We ran harmonic transition-state theory on rev-vdW-DF2 on the reaction MoCp(CO)2(NO)* → Mo(cyclo[CCHCHCHCH])(CO)2(NO)* + H* on Mo(110) precovered with 11.4 H per nm² (1.75 nm² cell) (remark: this method missed its lab check on clean surfaces' barriers; the barrier may be too high, as the path starts above the reactants' lowest state; may be too fast, as any rise to the separated fragments isn't counted) and found that its common logarithm of the reaction probability per surface collision from the gas phase at 300 °C, layer blocking not included is 0.0.
We ran harmonic transition-state theory on RPBE//rev-vdW-DF2 on the bond-breaking step RuO$_{2}$* → RuO* + oxygen adatom on ruthenium (0001) with a preadsorbed CO density of 3.9 nm⁻² (1.02 nm² cell) (remark: any barrier to entering the layer is left out) and found that its common logarithm of the reaction probability per surface collision from the gas phase at 300 °C, layer blocking not included is 0.0.